First-principles data

When the band of the Si-O stretch of OH bonded to Si (mixed with the motion of the slab's own bonds; the 2nd highest in wavenumber of 3 such; one mode per cell) at the reacting site after the step O-H* + Si(nPr)(OMe)3 → O-Si(nPr)(OMe)2* + MeOH on OH-terminated α-cristobalite SiO2(101) with 4.9 single Si-OH groups per nm² (1.6 nm² cell) is calculated with rev-vdW-DF2 (remark: such values missed their lab check in r2SCAN+rVV10; the product may have lower forms), the ω_harm is 925 1/cm.

When the band of the antisymmetric deformation of CH3 bonded to C (mixed with the antisymmetric deformation of CH3 bonded to N; scissor of CH2 bonded to C and N; 8 modes per cell) at the reacting site after the step Hf(NEtMe)4 → Hf(NEtMe)3* + NEtMe* on bare Si(100), with buckled dimers (p(2×2)) (1.2 nm² cell) is calculated with r²SCAN+rVV10 (remark: the product may have lower forms), the intensity-weighted ⟨ν̃_harm⟩ is 1482 1/cm and the ω_harm (D in place of H) is 1077 1/cm.

When the band of the bend of OH bonded to two Hf (the 2nd highest in wavenumber of 5 such; one mode per cell) at the reacting site after the step O-H* + HfCl4 → O-HfCl3* + HCl on HfO2(-111) (monoclinic, hydroxylated, terminal OH 2.3/nm², bridging OH 2.3/nm²) (1.3 nm² cell) is calculated with rev-vdW-DF2 (remark: such values missed their lab check in r2SCAN+rVV10; the product may have lower forms), the ω_harm is 936 1/cm.

We ran rev-vdW-DF2 on the band of the wag of NH2 bonded to N (mixed with the N-N stretch of NH2 bonded to N; one mode per cell) at the reacting site after the step N-MoF5* + N2H4 → N-MoF4(NHNH2)* + HF (earlier: MoF6 binds at N-H and loses F as HF; one surface proton had also moved) on β-Si3N4(0001) functionalized with NH2 at 6.0/nm² and NH at 6.0/nm² (1.5 nm² cell) (remark: such values missed their lab check in r2SCAN+rVV10; the product may have lower forms) and found that its ω_harm is 837 1/cm.